monoclinic Ga4Al4N7Sb (Pm); DFT (PBEsol); density 4.876 g/cm³; mean distance to the nearest neighbour 1.951 Å; lattice constant a 5.404 Å; lattice constant b 3.171 Å; lattice constant c 12.06 Å; β of the conventional cell 91.37 °